First-principles data

[PBE] ordered Hf0.5Ti0.5O2 [I-4m2], Bi incorporated on the Ti sublattice, 1 in every 5 substituted: a-axis lattice constant = 3.951 angstrom, unit cell dimension c = 10.40 angstrom, average distance from the dopant site to its 6 nearest neighbors = 2.215 angstrom, per-atom volume change ΔV/V_0 = 4.571 %
[LDA] Sn, (111) surface slab, thickness ≈ 8 Å, Sb substituted for the outermost Sn: electron work function = 4.80 eV
[LDA] rock salt NaBr, (110) facet, 12.6 Å thick layer: E_vac − E_VBM = 6.17 eV
[PBE+D3(BJ)] BiTeCl [P6_3mc], ultrathin sheet, 3-layer stack (remark: doubtful): E_vac − E_VBM = 4.20 eV
[r²SCAN] NaAu [Pm-3m]: near-Fermi-level density of states (DOS, window half-width ≈ 0.4 eV) = 0.164 states/eV per atom, ΔH_mix from the Im-3m end members Au and Na = -301.1 meV/atom
[PBEsol+U] rhombohedral BaTiO3, neutral Ba vacancy defect, 35-site supercell: highest spin moment of any atom = 0.111 μB
[PBE] Ge5Si3 [P3m1], As substituting for Ge (site 5 of 5), 1 in 20: a-axis lattice constant = 4.002 angstrom, unit cell dimension c = 13.05 angstrom, average distance from the dopant site to its 4 nearest neighbors = 2.505 angstrom, per-atom volume change ΔV/V_0 = 0.538 %
[PBE] Ag5CuSn2 [Pm], Au substituting for Ag (site 3 of 5), 10% Au: near-Fermi-level density of states (DOS, window half-width ≈ 0.4 eV) = 0.247 states/eV per atom
[PBE+D3(BJ)] PbI2 [P6_3mc], ultrathin sheet, 2-layer stack: E_vac − E_VBM = 6.25 eV
[LDA] ordered W0.5Mo0.5Te2 [P-6m2], I incorporated on the Te sublattice (next to 3 W), 1 in every 16 substituted: theoretical width of the largest electronic gap close to E_F = 0.530 eV, theoretical highest occupied to lowest unoccupied eigenvalue gap = 0.000 eV
[PBEsol] ZrTiO4 [Pc], (010) surface, 5.0 Å film: CBM depth below vacuum = 4.41 eV
[PBE] Ga2AlN3 [P6_3mc], Si incorporated on the Ga sublattice (site 1 of 2), 1 in every 12 substituted: substitutional energy = 0.43 eV